1. OH-terminated amorphous SiO2 (4.1 OH/nm²), reaction O-H* + (O)2SiCl2* → (O)3SiCl* + HCl (later ligand exchange; following O-H* + SiCl4 → O-SiCl3* + HCl and then O-H* + O-SiCl3* → (O)2SiCl2* + HCl; the grafted Si is bonded to two O of the surface), 1.45 nm² slab cell: transition-state theory on HSE06-D3(BJ)//r2SCAN+rVV10 (remark: r2SCAN+rVV10 missed its lab check on barriers; a higher saddle may lie on the way; may be largely strain; one patch of a glass that a learned potential made) base-10 logarithm of the barrier-crossing rate constant in s⁻¹ at 100 °C -14.3, base-10 logarithm of the barrier-crossing rate constant in s⁻¹ at 200 °C -8.7, base-10 logarithm of the barrier-crossing rate constant in s⁻¹ at 300 °C -5.1, base-10 logarithm of the barrier-crossing rate constant in s⁻¹ at 400 °C -2.6
2. otherwise H-covered Si(001)-2×1 with rebonded SB steps, reaction Si3H8(g) → SiH(SiH3)2* + H* (dissociative adsorption) at the two atoms of the upper terrace's last dimer (bare Si and bare Si), 4.73 nm² cell: transition-state theory on HSE06-D3(BJ)//r2SCAN+rVV10 with a ωB97M-V cluster correction (remark: r2SCAN+rVV10 missed its lab check on barriers) log₁₀ of the first-order rate constant for reaction from the adsorbed state, in s⁻¹, at 800 °C 10.8, log₁₀ of the first-order rate constant for reaction from the adsorbed state, in s⁻¹, at 1000 °C 11.0
3. dimer-reconstructed (100) face of Si0.5Ge0.5 with OH bound to each dimer's silicon atom and H to its germanium partner, alternating sides along the row, etch step (*Ge)2(*GeH)Si(OH) + HF(g) + HF(g) → (*Ge)2(*GeH)SiF + HF(g) + H2O(g) (HF replacing OH, with a second HF as the proton's relay), reacting Si: initial d(Si-O) = 1.66 Å, d(Si-Ge) = 2.39, 2.39, 2.46 Å, 1.66 Å bond broken, 1.22 nm² supercell: transition-state theory on HSE06-D3(BJ)//r2SCAN+rVV10 (remark: r2SCAN+rVV10 missed its lab check on barriers; one random arrangement of the alloy) base-10 logarithm of the first-order rate constant in s⁻¹ for reaction of the adsorbed reactant at 25 °C -3.2, base-10 logarithm of the first-order rate constant in s⁻¹ for reaction of the adsorbed reactant at 250 °C 3.2, base-10 logarithm of the first-order rate constant in s⁻¹ for reaction of the adsorbed reactant at 600 °C 6.5